At the RPBE level, the (001) surface of YPt3Cu6Au3 (Imm2) shows an adsorption energy of intact CO2 (RPBE) of -0.47 eV.